Computed values

Calculations on one O atom on free-standing graphene with a four-atom hole (one C and its three neighbours) whose 6 rim atoms each carry one H with RPBE-D3(0) on r²SCAN+rVV10 geometries (remark: r2SCAN+rVV10 missed the one such barrier measured; only between two bound sites, not for getting free; partly strain, at r2SCAN+rVV10's lattice constant) yield a barrier to pass through the sheet from where it lands of 2.70 eV. With RPBE on r²SCAN+rVV10 geometries, we obtain for one Pt atom on free-standing pristine monolayer 1H-WSe2, at 6% biaxial tension (remark: not checked against measurements; a trap on the path costs more to leave) a barrier to pass through the sheet from where it lands of 0.99 eV. With r²SCAN+rVV10, we obtain for one H atom on a suspended h-BN monolayer with a six-atom vacancy formed by removing one ring (remark: r2SCAN+rVV10 missed the one such barrier measured; the atom falls into the opening, which then holds it; leaving the opening costs more) a barrier to pass through the sheet from where it lands of 0.00 eV. With HSE06-D3(BJ) on r²SCAN+rVV10 geometries, we obtain for one O atom on free-standing monolayer h-BN with a single B vacancy whose 3 rim atoms are replaced by O (remark: r2SCAN+rVV10 missed the one such barrier measured; bonds of the sheet break open; changing places with one of the sheet's atoms may be far easier; partly strain, at r2SCAN+rVV10's lattice constant) a barrier to pass through the sheet from where it lands of 1.19 eV, an energy relative to the free atom (at the transition state for passing through) of -0.36 eV, an energy relative to ½ O2 (at the transition state for passing through) of 2.32 eV and an energy relative to an adatom on the pristine sheet (at the transition state for passing through) of 1.03 eV. With HSE06+rVV10 on r²SCAN+rVV10 geometries, we obtain for one Ca atom on free-standing monolayer 1T-PtSe2 with one Se vacancy in the upper face (remark: not checked against measurements) a barrier to pass through the sheet from where it lands (from above) of 2.48 eV and a barrier to pass through the sheet from where it lands (from below) of 2.18 eV. With HSE06-D3(BJ) on r²SCAN+rVV10 geometries, we obtain for a single Se atom on a pristine freestanding 1H-WSe2 monolayer (remark: r2SCAN+rVV10 missed the one such barrier measured; bonds of the sheet break open; new bonds form within the sheet; the atom probably desorbs more easily than it passes; the top is a crossing of two spin states, not a saddle; changing places with one of the sheet's atoms may be far easier; partly strain, at r2SCAN+rVV10's lattice constant) a barrier to pass through the sheet from where it lands of 5.07 eV. Calculations on one Ta atom on free-standing monolayer 1H-MoS2 with one S vacancy in the upper face, at 4% biaxial tension with HSE06+rVV10 on r²SCAN+rVV10 geometries (remark: not checked against measurements; from below, a trap on the path costs more to leave; leaving the opening costs more) yield a barrier to pass through the sheet from where it lands (from above) of 2.00 eV and a barrier to pass through the sheet from where it lands (from below) of 0.14 eV. With rev-vdW-DF2 on r²SCAN+rVV10 geometries, we obtain for one Re atom on free-standing monolayer 1T-SnS2 with one S vacancy in the upper face (remark: not checked against measurements; a trap on the path costs more to leave; from below, a trap on the path costs more to leave) a barrier to pass through the sheet from where it lands (from above) of 0.98 eV and a barrier to pass through the sheet from where it lands (from below) of 2.04 eV. With RPBE on r²SCAN+rVV10 geometries, we obtain for one Nb atom on free-standing monolayer GaSe with one Se vacancy in the upper face (remark: not checked against measurements; a trap on the path costs more to leave; from below, a trap on the path costs more to leave; assumes that the spin changes freely; leaving the opening costs more; this method shows no barrier at that structure) a barrier to pass through the sheet from where it lands (from below) of -0.11 eV. Calculations on one Hf atom on a free-standing trigonal-prismatic (1H) WSe2 monolayer with two adjacent Se top-bottom pairs missing with RPBE on r²SCAN+rVV10 geometries (remark: not checked against measurements; leaving the opening costs more) yield a barrier to pass through the sheet from where it lands of 1.79 eV. With rev-vdW-DF2 on r²SCAN+rVV10 geometries, we obtain for single Ta atom on unsupported 1H-phase MoTe2 monolayer with one substitutional O at an upper-face Te site (remark: not checked against measurements; the top is a crossing of two electronic states; the path crosses beside the opening; a trap on the path costs more to leave; from below, a trap on the path costs more to leave) a barrier to pass through the sheet from where it lands (from above) of 4.22 eV and a barrier to pass through the sheet from where it lands (from below) of 0.14 eV. With r²SCAN+rVV10, we obtain for single Ca atom on unsupported 1H-phase MoSe2 monolayer with one substitutional O at an upper-face Se site (remark: not checked against measurements; assumes that the spin changes freely) a barrier to pass through the sheet from where it lands (from above) of 4.17 eV, a barrier to pass through the sheet from where it lands (from below) of 3.16 eV and a barrier to pass through the sheet from its deepest site of 4.25 eV.